Computed values

With optPBE-vdW, we obtain for Sn_{Pd} (11-fold site) in Pd₂Ge (P31m, no. 157) (1/18 substitution) (remark: doubtful: it includes the strain energy of another functional's geometry) a substitution energy of 1.4 eV.

Calculations on Au_{Mg} in geikielite (TiMgO₃) (R-3, no. 148) (1/8 substitution) with GGA-PBEsol (remark: doubtful: the cell isn't fully relaxed) yield a substitution energy of 7.5 eV.